{"formula": "Ba2ZrTiO6", "sg": "Fm-3m", "case": "+0.75% uniaxial strain parallel to [111]", "xc": "DFT-PBEsol", "lowest zone-center optical phonon frequency (negative if imaginary) [cm-1]": 107.3, "average ε∞": 5.674, "zero-frequency electronic refractive index (directional average)": 2.382, "optical anisotropy Δn (ne − no)": 0.006}
{"formula": "Al2TeSe4", "sg": "I4/m", "case": "-3% uniaxial strain parallel to [110]", "xc": "PBEsol+D3(BJ)", "cell volume per atom [A^3/atom]": 23}
{"formula": "TiSiO4", "sg": "I41/a", "xc": "DFT-r2SCAN", "remark": "without LO-TO splitting", "highest phonon wavenumber at q = 0 (without LO–TO splitting) [cm-1]": 911}
{"formula": "TaVPd2Al2", "sg": "P-4m2", "xc": "MACE-MPA-0 (machine-learned potential)", "lowest zone-center optical phonon frequency (negative if imaginary) [cm-1]": 91.67}